## Ta8Ga2AlGeC4 [Imm2]
SOGGA results
calculated energy band gap: 0.0 eV

## WC-type MoN, antimony substitutional on molybdenum, 5.56% Sb doping
r²SCAN results
density of states N(E) averaged over approximately EF ± 0.4 eV: 0.524 states/eV per atom